Simulation summary

compound  space group  case  theory  remark  result
V3B2  P4/mbm  (001)-oriented single crystal, current direction [100], completely diffuse boundary scattering at the surfaces  r2SCAN + a Boltzmann size-effect model  not checked against measurements; its bulk resistivity comes from a calculation that missed its lab check  thin-film resistivity at 295 K (5 nm thick) 40.7 μΩ cm; thin-film resistivity at 295 K (10 nm thick) 26.5 μΩ cm; thin-film resistivity at 295 K (20 nm thick) 18.9 μΩ cm
hydroxylated monoclinic HfO2(001) (bridging OH density 7.6 nm⁻²)  -  band of the O-H stretch of OH bonded to two Hf (one mode per cell) at the reacting site after the step O-H* + HfCl4 → O-HfCl3* + HCl, cell area 1.1 nm²  PBEsol  not checked against measurements; the product may have lower forms  infrared intensity (per cell, field normal to the surface) 34 km/mol
substitutional Ge at the Ti site 4.2 Å below the Al-terminated γ-TiAl(110) surface  -  reference cell for Miller indices: 4 atoms  BEEF-vdW on rescaled rev-vdW-DF2 geometries  the same calculation in rev-vdW-DF2 missed its lab check on pure metals  substitution energy (Ge taken from solid Ge, Ti returned to solid Ti) 0.23 eV
isolated neutral K–Lu atom pair  -  b = 0 trajectory on the lowest electronic state found, as a function of relative translational energy  scalar-relativistic Hartree-Fock  not checked against measurements  distance of closest approach (at 1 eV) 2.674 Å; distance of closest approach (at 3 eV) 2.274 Å; distance of closest approach (at 10 eV) 1.829 Å; distance of closest approach (at 30 eV) 1.459 Å; distance of closest approach (at 100 eV) 1.103 Å; distance of closest approach (at 300 eV) 0.837 Å
single Ir adatom at an Ti-substituted B-type step of Ir(111), with every second edge atom replaced by Ti  -  -  transition-state theory on RPBE with r2SCAN+rVV10's prefactor  the same calculation in r2SCAN+rVV10 missed its lab check on barriers; the adatom is metastable, as it's lower once it enters or rearranges the surface; the added element's arrangement is assumed  rate per path of descending the step by a hop (25 °C) 330 s⁻¹; rate per path of descending the step by a hop (100 °C) 31000 s⁻¹; rate per path of descending the step by a hop (250 °C) 5.4e+06 s⁻¹; rate per path of descending the step by a hop (400 °C) 9.4e+07 s⁻¹
aqueous cleavage of the Ge-H bond of GeH(GeH3)2-H (a cluster model of germanium) by HF with HCl  -  reactants plus 3 explicit H2O, preformed etchant complex conc. 1 M, direct non-adduct route  ωB97M-V/C-PCM//B3LYP-D4  this method missed its lab check; the change with temperature is unreliable; ωB97M-V's barriers for Ge and SiGe are far above those from measured etch rates  log10 of the Eyring rate per bond in s⁻¹ (80 °C, 1 mol/L of preassociated etchant) -7.9
zinc-blende GaAs  F-43m  vacancy of Ga, charge -2, spin 1/2, about C3v symmetry, nucleus: Ga with 4 As at 2.45 to 2.46 Å, 4.73 Å from the atom with the most spin, mean of 3 alike  PBEsol on HSE06 geometries  sensitive to the k-mesh  net spin on the atom (in its Voronoi cell) 0.000 electrons
CuAu-I ordered InGaAs2  P-4m2  vacancy of As next to interstitial H, In and Ga in alternate (001) planes (the real alloy is mostly random), charge 0, atom: In with 3 As at 2.67 to 2.78 Å and 1 In at 2.97 Å, 2.2 Å from the defect  HSE06 ΔSCF on r2SCAN geometries  such values missed their lab check, which had only other elements; one k-point can split like atoms by about 0.3 eV  core-level In 3d binding-energy shift (relative to the perfect crystal) -0.12 eV
Si(111), with one F on each top Si atom  -  etch step (*Si)3Si• + CH3Cl(g) → (*Si)3SiCl + CH3(g) (the dangling bond taking Cl from CH3Cl), 1.15 nm² cell  transition-state theory on HSE06-D3(BJ)//r2SCAN+rVV10  this method missed its lab check on barriers; semilocal DFT tends to lower or remove radicals' barriers  log10 of the rate of crossing the barrier in s⁻¹ (from the gas at 1 Torr, per free site, 25 °C) 1.9; log10 of the rate of crossing the barrier in s⁻¹ (from the gas at 1 Torr, per free site, 250 °C) 2.5; log10 of the rate of crossing the barrier in s⁻¹ (from the gas at 1 Torr, per free site, 600 °C) 3.0; log10 of the rate constant of crossing the barrier in s⁻¹ (from the adsorbed state, 25 °C) 6.6; log10 of the rate constant of crossing the barrier in s⁻¹ (from the adsorbed state, 250 °C) 9.1; log10 of the rate constant of crossing the barrier in s⁻¹ (from the adsorbed state, 600 °C) 10.6
Al7BN8  Cm  interstitial Cl atom, atomically ordered alloy  r2SCAN with HSE06 band edges  a lower state may be missing; an unsure finite-size correction; the host's gap may be too narrow; the guest may have taken a host atom's site  transition level above valence band (+3/+2) 0.68 eV; transition level below conduction band (+3/+2) 4.40 eV
gas-phase ligand exchange Cu(P(CH3)3)(acac) + AlH3 → CuH(P(CH3)3) + AlH2(acac)  -  acac: acetylacetonate  transition-state theory with Eckart tunneling on r2SCAN-D4//ωB97X-D3(BJ)  not checked against measurements; in ωB97M-V at 300 °C it's limited by collisions, so only an upper bound; overstated, as the saddle lies below the reactants  log10 of the rate constant in cm³ molecule⁻¹ s⁻¹ (100 °C, high-pressure limit) -9.4; log10 of the rate constant in cm³ molecule⁻¹ s⁻¹ (200 °C, high-pressure limit) -9.3; log10 of the rate constant in cm³ molecule⁻¹ s⁻¹ (300 °C, high-pressure limit) -9.3; log10 of the rate constant in cm³ molecule⁻¹ s⁻¹ (400 °C, high-pressure limit) -9.2
gaseous AlCpCl⁺  -  singlet, cation of: chloro(cyclopentadienyl)aluminium  ωB97X-D3(BJ)  -  Hirshfeld charge on the Al atom 0.68 e; Hirshfeld charge on the cyclopentadienyl ligand 0.39 e; Hirshfeld charge on the Cl atom -0.07 e
gaseous IrBr3  -  name: iridium tribromide  PBE0-D3(BJ)//ωB97X-D3(BJ)  not checked against measurements  vertical ionization energy 9.08 eV; vertical electron affinity 3.10 eV
LuOs3B2  P6/mmm  geometry optimized at the r²SCAN level  PBEsol  -  ballistic conductance per area (across the (0001) plane) 0.706 ×10¹⁵ S/m²; ballistic conductance per area (across the (10-10) plane) 0.534 ×10¹⁵ S/m²; ballistic conductance per area (across the (11-20) plane) 0.530 ×10¹⁵ S/m²; ballistic conductance per area (across the (10-11) plane) 0.669 ×10¹⁵ S/m²
gas-phase reaction Al(CH3CH(CH3)O)(N(CH3)2)2 → Al(N(CH3)2)2 + CH3CH(CH3)O  -  -  optB88-vdW//PBE0-D3(BJ)  not checked against measurements  reaction enthalpy at 298 K 458.0 kJ/mol
gas-phase reaction Cu(Me-amd)2 → Cu(Me-amd) + Me-amd  -  Me-amd: N,N'-dimethylacetamidinato  a collision-limit estimate on PBE0-D3(BJ)  not checked against measurements  log10 of an upper bound on the high-pressure rate constant in s⁻¹ (200 °C) -11.7; log10 of an upper bound on the high-pressure rate constant in s⁻¹ (300 °C) -6.2; log10 of an upper bound on the high-pressure rate constant in s⁻¹ (400 °C) -2.3
bare amorphous Al2O3  -  HfCl4 adsorbed, 1.11 nm² cell  transition-state theory on HSE06-D3(BJ)//r2SCAN+rVV10  not checked against measurements; one patch of a glass that a learned potential made  Arrhenius activation energy of molecular desorption (250 °C) 3.14 eV; log10 of the rate constant of molecular desorption in s⁻¹ (150 °C) -19.7; log10 of the rate constant of molecular desorption in s⁻¹ (250 °C) -12.5; log10 of the rate constant of molecular desorption in s⁻¹ (350 °C) -7.7; log10 of the rate constant of molecular desorption in s⁻¹ (450 °C) -4.2
Cu adatom (single) on Cu(100), top layer Cu_3W in composition  -  -  r2SCAN+rVV10  this method missed its lab check on metal adatoms; the added element's arrangement is assumed  adsorption energy from the free atom (negative if bound) -3.785 eV
gaseous HfH(vinyl)3  -  name: hydridotrivinylhafnium  ωB97M-V//ωB97X-D3(BJ)  not checked against measurements  vertical ionization energy 9.66 eV; adiabatic ionization energy (the cation is rearranged) 6.53 eV; adiabatic electron affinity (the anion is rearranged) 0.24 eV; anion vertical detachment energy (the anion is rearranged) 0.49 eV
F on O's site in amorphous In-Zn oxide (In:Zn = 1:2)  -  -  HSE06  a learned potential made the glass; not checked against measurements; the sites that gave a value needn't be typical  standard deviation over sites of the reaction energy of filling the O vacancy (from ½F2, charge 0 when empty and +1 when filled, Fermi level at the conduction band minimum) 0.43 eV
gaseous V(SiMe3)4  -  -  PBE0-D3(BJ)  -  dipole moment 2.85 D; HOMO energy -4.88 eV; theoretical HOMO-LUMO gap 2.70 eV; zero-point energy 1163.3 kJ/mol; standard entropy at 298 K 864 J/(mol K); harmonic wavenumber of the strongest infrared band 833 cm-1
the reaction MoH* → Mo* + H* on Mo(321)  -  -  r2SCAN+rVV10//rev-vdW-DF2  this method puts whole depositions too far uphill  reaction energy (each species adsorbed separately) -0.07 eV
SiO2(101) (α-cristobalite, 4.9 single silanols/nm²)  -  gain peak (mostly the O-H stretch of weakly hydrogen-bonded OH bonded to Si; the higher in wavenumber of 2 such) in the infrared difference spectrum (after less before, reacting groups only, field normal to the surface, 20 cm-1 line width) of the step O-H* + Si(nPr)Cl3 → O-Si(nPr)Cl2* + HCl, cell area 1.6 nm²  r2SCAN+rVV10  such values missed their lab check in r2SCAN+rVV10; the product may have lower forms  harmonic wavenumber 3753 cm-1
melt-quenched amorphous InGaZnO4 (quench rate 270 K/ps)  -  O atom (bonded to 2 In and 2 Zn; 3.42 Å from the defect) at interstitial H (charge +1; as a hydroxyl; nearest metals Ga at 2.3 Å, Ga at 2.5 Å, In at 3.2 Å, Ga at 3.4 Å and In at 3.5 Å)  HSE06 on r2SCAN geometries  such values missed their lab check; a learned potential made the glass; includes a lasting rearrangement of the glass  quadrupole coupling C_Q of ¹⁷O 3.19 MHz